Computed values

La-doped antipolar orthorhombic Pbca Hf0.5Zr0.5O2 with 6.25% La on the cation sites and 1.56% charge-compensating O vacancies on the O sites, Hf15Zr15La2O63 SQS supercell, one configuration, matched to the polar phase's (111) plane at +1% biaxial strain, own lowest-energy orientation; r²SCAN+rVV10; effective coordination number of lanthanum 6.6; d_mean(La), bond length 2.403 Å; effective coordination number of hafnium 6.7; d_mean(Hf), bond length 2.140 Å; effective coordination number of zirconium 6.6; d_mean(Zr), bond length 2.152 Å
HfO2 (polar orthorhombic, Pca2_1) co-doped with La on 3.12% and Gd on 3.12% of cation sites, with charge-compensating vacancies on 1.56% of the O sublattice, unstressed, disorder represented by a single Hf30LaGdO63 quasirandom cell; r²SCAN+rVV10; effective coordination number of lanthanum 6.3; d_mean(La), bond length 2.399 Å; effective coordination number of hafnium 6.7; d_mean(Hf), bond length 2.129 Å; effective coordination number of gadolinium 6.8; d_mean(Gd), bond length 2.291 Å